DFT results

| crystal | space group | method | result |
|---|---|---|---|
| Sr2ZrF8 | C2/m | r2SCAN with spin–orbit coupling | r2SCAN gap with SOC 6.19 eV |
| VCuAu₂ | P4/mmm | r²SCAN | bare plasma frequency ω_pl 5.02 eV; √⟨v_F²⟩ 6.48 ×10⁵ m/s; resistivity–mean free path product (ρλ) 13.4 ×10⁻¹⁶ Ω m²; lowest plasma frequency ω_p 4.32 eV; plasma frequency along the direction where it is highest 5.33 eV; electrical resistivity times electron mean free path (ρ·λ) for transport along the best axis 12.0 ×10⁻¹⁶ Ω m² |